Q: What does ωB97M(2)//PBE0-D3(BJ) give for the gas-phase reaction Al(iBu)Cl2 → AlCl2 + iBu (remark: not checked against measurements)?
A: The BDE at 298 K is 338.8 kJ/mol.